DFT results

formula & symmetry & system & method & result \\
\hline
TlSe-type KInS₂ & #140 & - & CAM-B3LYP & theoretical direct gap E_g,dir 5.996 eV \\
K₆Ag₂IBr₃ & #5 & - & HISS & theoretical direct gap E_g,dir 2.370 eV; G_H 6.07 GPa; aggregate Young's modulus Y (VRH) 15.37 GPa; Poisson's ratio from the Hill-averaged bulk and shear moduli 0.265; polycrystalline longitudinal elastic wave velocity v_l 2.613 km s⁻¹; speed of sound (shear waves, polycrystal) 1.477 km s⁻¹ \\
Ga2Al3P5 & I-4m2 & on the lattice of Ga2Al3As5 & hybrid DFT (HSE06) & theoretical direct gap E_g,dir 2.330 eV \\
ScZrTaO₆ & #102 & (001)-plane biaxial strain: -1.2% & hybrid DFT (HSE06) & theoretical direct gap E_g,dir 5.121 eV; E_strain 4.080 meV per atom; mean in-plane stress (negative in compression) -4.556 GPa \\
RbKNaTiOF5 & Imm2 & - & DD-r²SCANH+SOC & theoretical direct gap E_g,dir 9.407 eV \\
NaAgGa₂Te₄ & #82 & (001)-plane biaxial strain: -2.25% & hybrid DFT (HSE06) & theoretical direct gap E_g,dir 1.690 eV; E_strain 3.536 meV per atom; mean in-plane stress (negative in compression) -0.790 GPa \\
RbScO₂ & #194 & pressure: 3 GPa & r²SCAN+D3(BJ)-ATM & theoretical direct gap E_g,dir 4.477 eV \\
NaIn₂GaI₄ & #10 & - & Hartree-Fock & theoretical direct gap E_g,dir 6.475 eV \\
AlTe & R-3m & +1.5% biaxial strain in the (0001) plane, other dimensions held & r²SCANh & theoretical direct gap E_g,dir 2.125 eV \\
Ba₂Sb₂O₇ & #74 & at the lattice parameters of Sr₂Sb₂O₇ & DFT (LDA) & theoretical direct gap E_g,dir 2.098 eV \\
NaAg₃ZrS₄ & #215 & - & DFT (r2SCAN) & theoretical direct gap E_g,dir 2.211 eV \\
NaAuGeSe₂ & #13 & - & hybrid DFT (HSE06) & theoretical direct gap E_g,dir 2.131 eV \\
ZnCd3Te3S & Cm & - & DFT (PBEsol) & theoretical direct gap E_g,dir 0.688 eV \\
Al₄NPAs₂ & #111 & - & hybrid DFT (HSE06) & theoretical direct gap E_g,dir 0.689 eV \\
SrWO₄ & #166 & - & QSGW & theoretical direct gap E_g,dir 4.402 eV \\
SrSnS2 & P4/mmm & - & HSEsol & theoretical direct gap E_g,dir 0.186 eV \\